Calculated properties

At the PBEsol level, SrCaRh3Mg (space group No. 160) (remark: doubtful: the average over energy may be far from the value at the Fermi level itself, and can even change the other way) shows a density of electronic states g(E) within roughly 0.4 eV on either side of the Fermi level of 0.934 states/eV per atom.

At the HSE06 level, Sr3Ga2S6 (space group No. 139) shows a density of electronic states g(E) within roughly 0.4 eV on either side of the Fermi level of 0.079 states/eV per atom.

At the LDA level, Zr2TiSnS6Se2 (space group No. 8) shows a density of electronic states g(E) within roughly 0.4 eV on either side of the Fermi level of 0.185 states/eV per atom.

At the rVV10 level, As (space group No. 12) shows a density of electronic states g(E) within roughly 0.4 eV on either side of the Fermi level of 0.129 states/eV per atom and a maximum zone-centre phonon frequency ω_max of the modelled cell of 247.5 cm^-1.